formula; space group; case; functional; remark; result
zinc-blende GaAs; F-43m; C on As's site next to Ga on As's site, charge +1, Cs symmetry, local vibrational mode: the highest of 3; r²SCAN; "the structure may be metastable in r2SCAN; the ground state's spin is unsure"; "fractional contribution of the defect's carbon atom to the kinetic energy of the mode 0.93; kinetic energy fraction of the mode localized on a Ga neighbor at 2.02 Å from the defect C 0.04; angular deviation from ⟨100⟩ of the motion of the carbon atom in the defect 27 °"
polar orthorhombic HfO2; Pca2_1; Al on the Hf site complexed with H in an interstitial position, charge 0, C1 symmetry, local vibrational mode: the 2nd highest of 2, a bend or wag of H across its bond to O; r²SCAN; -; "fractional contribution of the defect's hydrogen atom to the kinetic energy of the mode 0.94; fraction of the mode's kinetic energy on one O atom 0.98 Å from the defect H atom 0.04"
HfSiO4; I4_1/amd; N on the O site complexed with an O vacancy, charge +2, Cs symmetry, local vibrational mode: the only one, mainly a stretch of Si-N, in a phonon gap; r²SCAN; -; "fractional contribution of the defect's nitrogen atom to the kinetic energy of the mode 0.67; kinetic energy fraction of the mode localized on a Si neighbor at 1.76 Å from the defect N 0.22; vibration angle of the defect's N atom with respect to the c-axis 62 °"
bixbyite In2O3; Ia-3; native O interstitial complexed with a native O interstitial, charge -2, C1 symmetry, local vibrational mode: the 3rd highest of 5; r²SCAN; -; "mode KE fraction on an O neighbour at 2.55 Å from the defect O (higher value of 2 such neighbours) 0.32; E_kin(atom)/E_kin(mode) for O at 2.55 Å from the defect O (smaller ratio of 2 such atoms) 0.16; fraction of the mode's kinetic energy on the defect O atom nearest to In 0.16; modal KE fraction (O neighbor, 2.54 Å from defect O) 0.09; squared amplitude of the normalized mass-weighted eigenvector on an O atom close to the defect 0.06; modal KE fraction (O neighbor, 2.63 Å from defect O) 0.04"
4H-SiC; P63mc; B on Si's site next to C on Si's site, 4H polytype, charge 0, C1 symmetry, local vibrational mode: the highest of 5 found about its light atoms, mostly of atoms other than the defect's C and B, in a phonon gap; r²SCAN; further local modes may be missing; kinetic energy fraction of the mode localized on a C neighbor at 1.65 Å from the defect B 0.03
cubic diamond (C); -; native C interstitial complexed with a native C interstitial, charge -1, C1 symmetry, local vibrational mode: the 9th highest of 9 found about its light atoms, mostly of atoms other than the defect's C and C; r²SCAN; -; "E_kin(atom)/E_kin(mode) for one C at 1.43 Å from the defect C 0.10; E_kin(atom)/E_kin(mode) for one C at 1.36 Å from the defect C 0.08; E_kin(atom)/E_kin(mode) for one C at 1.35 Å from the defect C 0.08; E_kin(atom)/E_kin(mode) for one C at 1.42 Å from the defect C 0.04"
MgO; Fm-3m; N on O's site, charge +4, Cs symmetry, local vibrational mode: the highest of 4; r²SCAN; -; "fractional contribution of the defect's nitrogen atom to the kinetic energy of the mode 0.57; kinetic energy distribution (KED) fraction for the more strongly contributing of 2 O atoms located 1.39 Å from the defect N 0.20; fractional contribution to the mode's kinetic energy from the smaller contributor of 2 oxygen atoms 1.39 Å from the defect's nitrogen 0.20; angular deviation from ⟨111⟩ of the motion of the nitrogen atom in the defect 20 °"
2H-WSe2; P63/mmc; O on Se's site next to P on Se's site, 2H polytype, at the measured lattice, charge -1, C3v symmetry, local vibrational mode: the 5th highest of 5, mostly of atoms other than the defect's O and P, in a phonon gap; r²SCAN; -; "mode KE fraction on one W at 2.07 Å from defect O (max. of 3 values) 0.23; fraction of the mode's kinetic energy on a W atom 2.07 Å from the defect's O atom (2nd largest fraction among 3 such atoms) 0.22; squared amplitude of the normalised mass-weighted eigenvector on a W atom 2.07 Å from the defect O, 3rd largest of 3 such values 0.21"
cubic BAs; F-43m; C on the As site complexed with Si on the B site, charge 0, C3v symmetry, local vibrational mode: the highest of 9; r²SCAN; -; "fractional contribution of the defect's carbon atom to the kinetic energy of the mode 0.68; fractional contribution of the defect's silicon atom to the kinetic energy of the mode 0.07; mode KE fraction on one B at 1.72 Å from defect C (max. of 3 values) 0.07; fraction of the mode's kinetic energy on a B atom 1.72 Å from the defect's C atom (2nd largest fraction among 3 such atoms) 0.07; squared amplitude of the normalised mass-weighted eigenvector on a B atom 1.72 Å from the defect C, 3rd largest of 3 such values 0.07; angular deviation from ⟨111⟩ of the motion of the carbon atom in the defect 0 °"
zinc-blende Si0.5Ge0.5; -; Sb on the Si site complexed with O in an interstitial position, an ordered alloy, charge -1, Cs symmetry, local vibrational mode: the 8th highest of 8, in a phonon gap; r²SCAN; -; "fractional contribution of the defect's oxygen atom to the kinetic energy of the mode 0.56; squared amplitude of the normalized mass-weighted eigenvector on a Ge atom close to the defect 0.03; angular deviation from ⟨110⟩ of the motion of the oxygen atom in the defect 9 °"
zinc-blende InP; F-43m; N on P's site next to O on P's site, charge +1, Cs symmetry, local vibrational mode: the 4th highest of 6; r²SCAN; the structure may be metastable in r2SCAN; "fractional contribution of the defect's oxygen atom to the kinetic energy of the mode 0.90; angular deviation from ⟨110⟩ of the motion of the oxygen atom in the defect 3 °"
AlN; -; B on the Al site complexed with Zr on the Al site, charge +1, C1 symmetry, local vibrational mode: the highest of 3 found about its light atoms, in a phonon gap; r²SCAN; "the structure may be metastable in r2SCAN; the defect has a further local mode, which wasn't calculated"; "fractional contribution of the defect's boron atom to the kinetic energy of the mode 0.17; fraction of the mode's kinetic energy on one N atom 1.64 Å from the defect B atom 0.16; fraction of the mode's kinetic energy on one N atom 1.67 Å from the defect B atom 0.10; fraction of the mode's kinetic energy on one N atom 1.71 Å from the defect B atom 0.09"
GaN; -; B on the Ga site complexed with Mn on the Ga site, charge 0, C1 symmetry, local vibrational mode: the 6th highest of 9, in a phonon gap; r²SCAN; -; "fractional contribution of the defect's boron atom to the kinetic energy of the mode 0.21; fraction of the mode's kinetic energy on one N atom 1.62 Å from the defect B atom 0.18; fraction of the mode's kinetic energy on one N atom 1.66 Å from the defect B atom 0.17; fraction of the mode's kinetic energy on one N atom 1.67 Å from the defect B atom 0.12; fraction of the mode's kinetic energy on one N atom 1.68 Å from the defect B atom 0.11; squared amplitude of the normalized mass-weighted eigenvector on a Mn atom close to the defect 0.06"
cubic Y2O3; Ia-3; Ca on Y's site next to interstitial H, charge 0, C1 symmetry, local vibrational mode: the 3rd highest of 3, a bend or wag of H across its bond to O; r²SCAN; -; "fractional contribution of the defect's hydrogen atom to the kinetic energy of the mode 0.91; fraction of the mode's kinetic energy on one O atom 0.98 Å from the defect H atom 0.03; angular deviation from ⟨110⟩ of the motion of the hydrogen atom in the defect 14 °"
Ge; -; C on a lattice site complexed with In on a lattice site, at the measured lattice, charge -1, C3v symmetry, local vibrational mode: the highest of 2, 2-fold degenerate; r²SCAN; -; "fractional contribution of the defect's carbon atom to the kinetic energy of the mode 0.93; mode KE fraction on one Ge at 2.06 Å from defect C (max. of 3 values) 0.02; fraction of the mode's kinetic energy on a Ge atom 2.06 Å from the defect's C atom (2nd largest fraction among 3 such atoms) 0.02; squared amplitude of the normalised mass-weighted eigenvector on a Ge atom 2.06 Å from the defect C, 3rd largest of 3 such values 0.02"
alpha-Al2O3; R-3c; C on the Al site complexed with La on the Al site, charge +1, C1 symmetry, local vibrational mode: the 3rd highest of 3, mostly of atoms other than the defect's C; r²SCAN; -; "kinetic energy distribution (KED) fraction for the more strongly contributing of 2 O atoms located 1.30 Å from the defect C 0.34; fractional contribution to the mode's kinetic energy from the smaller contributor of 2 oxygen atoms 1.30 Å from the defect's carbon 0.33; fraction of the mode's kinetic energy on one O atom 1.28 Å from the defect C atom 0.32"
alpha-quartz GeO2; -; Si on the Ge site complexed with Y on the Ge site, charge -1, C1 symmetry, local vibrational mode: the 7th highest of 7, in a phonon gap; r²SCAN; the structure may be metastable in r2SCAN; "kinetic energy distribution (KED) fraction for the more strongly contributing of 2 O atoms located 1.64 Å from the defect Si 0.21; fraction of the mode's kinetic energy on one O atom 1.58 Å from the defect Si atom 0.18; fractional contribution of the defect's silicon atom to the kinetic energy of the mode 0.14; fractional contribution to the mode's kinetic energy from the smaller contributor of 2 oxygen atoms 1.64 Å from the defect's silicon 0.14; squared amplitude of the normalized mass-weighted eigenvector on a nearby Ge atom (larger value of 2 such atoms) 0.05; fraction of the mode's kinetic energy on one O atom 1.65 Å from the defect Si atom 0.05"
CuAu-I ordered In0.5Ga0.5As; P-4m2; Sn on the In site complexed with H in an interstitial position, In and Ga in alternate (001) planes (the real alloy is mostly random), charge 0, Cs symmetry, local vibrational mode: the highest of 3, mainly a stretch of Sn-H; r²SCAN; -; "fractional contribution of the defect's hydrogen atom to the kinetic energy of the mode 0.99; vibration angle of the defect's H atom with respect to the c-axis 59 °"
AlAs; -; C on the As site complexed with O on the As site, charge 0, Cs symmetry, local vibrational mode: the 9th highest of 12 found about its light atoms, mostly of atoms other than the defect's C and O, in a phonon gap; r²SCAN; further local modes may be missing; "kinetic energy distribution (KED) fraction for the more strongly contributing of 2 Al atoms located 2.04 Å from the defect C 0.28; fractional contribution to the mode's kinetic energy from the smaller contributor of 2 aluminum atoms 2.04 Å from the defect's carbon 0.12; fraction of the mode's kinetic energy on one Al atom 2.05 Å from the defect C atom 0.10; fractional contribution of the defect's carbon atom to the kinetic energy of the mode 0.09; squared amplitude of the normalized mass-weighted eigenvector on an As atom close to the defect 0.05; fraction of the mode's kinetic energy on one Al atom 1.95 Å from the defect C atom 0.02"
GaP; -; Si on the Ga site complexed with a Ga vacancy, charge 0, Cs symmetry, local vibrational mode: the 2nd highest of 4; r²SCAN; the ground state's spin is unsure; "fractional contribution of the defect's silicon atom to the kinetic energy of the mode 0.54; mode KE fraction on one P at 2.30 Å from defect Si (higher of 2 values) 0.20; kinetic energy fraction of the mode localized on the smaller contributor of the 2 P neighbors at 2.30 Å from the defect Si 0.19; angular deviation from ⟨110⟩ of the motion of the silicon atom in the defect 1 °"
alpha-SnO; -; O vacancy complexed with H in an interstitial position, charge +1, Cs but nearly D2d symmetry, local vibrational mode: the 3rd highest of 3; r²SCAN; "the H fills the vacancy; less sure, as it changed much in a smaller cell; may lie within the host's longitudinal optical band"; "fractional contribution of the defect's hydrogen atom to the kinetic energy of the mode 0.19; fraction of the mode's kinetic energy on one O atom 2.65 Å from the defect H atom 0.05; fraction of the mode's kinetic energy on one O atom 2.62 Å from the defect H atom 0.05; kinetic energy distribution (KED) fraction for the more strongly contributing of 2 O atoms located 2.61 Å from the defect H 0.04; fractional contribution to the mode's kinetic energy from the smaller contributor of 2 oxygen atoms 2.61 Å from the defect's hydrogen 0.03"
ZnGaInO4; P2/m; Al on the Ga site complexed with a Ga vacancy, Ga and Zn ordered in rows, charge -3, C1 symmetry, local vibrational mode: the 2nd highest of 2 found about its light atoms, mostly of atoms other than the defect's Al; r²SCAN; may lie within the host's longitudinal optical band; "fraction of the mode's kinetic energy on one O atom 2.10 Å from the defect Al atom 0.22; squared amplitude of the normalized mass-weighted eigenvector on a nearby O atom (larger value of 2 such atoms) 0.16; fractional contribution of a nearby oxygen atom to the kinetic energy of the mode (lesser of 2 such contributions) 0.09; fraction of the mode's kinetic energy on one O atom 1.81 Å from the defect Al atom 0.06; fractional contribution of the defect's aluminum atom to the kinetic energy of the mode 0.04; fraction of the mode's kinetic energy on one O atom 1.75 Å from the defect Al atom 0.02"
hexagonal La2O3; -; N on the O site complexed with Si on the La site, charge +3, at a 4-fold site of O, C1 symmetry, local vibrational mode: the 2nd highest of 5; r²SCAN; -; "fractional contribution of the defect's silicon atom to the kinetic energy of the mode 0.47; kinetic energy distribution (KED) fraction for the more strongly contributing of 2 O atoms located 1.63 Å from the defect Si 0.26; fractional contribution to the mode's kinetic energy from the smaller contributor of 2 oxygen atoms 1.63 Å from the defect's silicon 0.26; vibration angle of the defect's Si atom with respect to the c-axis 88 °"
bixbyite Sc2O3; -; N on the O site complexed with a Sc vacancy, charge +4, C1 symmetry, local vibrational mode: the highest of 5 found about its light atoms; r²SCAN; -; "fractional contribution of the defect's nitrogen atom to the kinetic energy of the mode 0.71; fraction of the mode's kinetic energy on one O atom 1.23 Å from the defect N atom 0.20; fraction of the mode's kinetic energy on one O atom 1.25 Å from the defect N atom 0.08; angular deviation from ⟨110⟩ of the motion of the nitrogen atom in the defect 20 °"
zinc-blende ZnS; F-43m; H in an interstitial position, charge +1, C3v symmetry, local vibrational mode: the 4th highest of 4 found about its light atoms, mostly of atoms other than the defect's H, in a phonon gap; r²SCAN; -; "fraction of the mode's kinetic energy on one S atom 1.34 Å from the defect H atom 0.35; largest single-atom fractional contribution to the kinetic energy of the mode among 3 nearby zinc atoms 0.07; normalized kinetic energy distribution (KED) weight of the Zn atom contributing 2nd most to the mode out of 3 nearby 0.07; normalised kinetic energy distribution (KED) weight of the Zn atom contributing 3rd most to the mode out of 3 nearby 0.06"
monoclinic Ga2O3; -; Mg on the Ga site complexed with S on the O site, charge +3, at a 6-fold site of Ga and a 3-fold site of O, C1 symmetry, local vibrational mode: the highest of 2, mainly a stretch of O-S; r²SCAN; may lie within the host's longitudinal optical band; "kinetic energy distribution (KED) fraction for the more strongly contributing of 2 O atoms located 1.60 Å from the defect S 0.53; fractional contribution of the defect's sulfur atom to the kinetic energy of the mode 0.29; fractional contribution to the mode's kinetic energy from the smaller contributor of 2 oxygen atoms 1.60 Å from the defect's sulfur 0.09"
ZrSiO4; I41/amd; vacancy of O next to interstitial H, charge -3, C1 symmetry, local vibrational mode: the highest of 3, mainly a stretch of Zr-H; r²SCAN; -; "fractional contribution of the defect's hydrogen atom to the kinetic energy of the mode 0.99; vibration angle of the defect's H atom with respect to the c-axis 82 °"
rhombohedral LaAlO3; R-3c; vacancy of Al next to interstitial H, charge -2, C1 symmetry, local vibrational mode: the only one, mainly a stretch of O-H; r²SCAN; the structure changed as it relaxed; "fractional contribution of the defect's hydrogen atom to the kinetic energy of the mode 0.94; fraction of the mode's kinetic energy on one O atom 0.98 Å from the defect H atom 0.06; vibration angle of the defect's H atom with respect to the c-axis 64 °"
cuprite (Cu2O); -; Zn on the Cu site complexed with H in an interstitial position, charge 0, C1 but nearly Cs symmetry, local vibrational mode: the highest of 3, mainly a stretch of Zn-H; r²SCAN; the structure may be metastable in r2SCAN; "fractional contribution of the defect's hydrogen atom to the kinetic energy of the mode 0.98; angular deviation from ⟨111⟩ of the motion of the hydrogen atom in the defect 6 °"
2H-MoS2; -; O on the S site complexed with P on the S site, 2H polytype, at the measured lattice, charge -1, C3v symmetry, local vibrational mode: the 3rd highest of 3, mostly of atoms other than the defect's O and P, in a phonon gap; r²SCAN; -; "mode KE fraction on one Mo at 2.06 Å from defect O (max. of 3 values) 0.20; fraction of the mode's kinetic energy on a Mo atom 2.06 Å from the defect's O atom (2nd largest fraction among 3 such atoms) 0.19; squared amplitude of the normalised mass-weighted eigenvector on a Mo atom 2.06 Å from the defect O, 3rd largest of 3 such values 0.17; fractional contribution of the defect's phosphorus atom to the kinetic energy of the mode 0.03"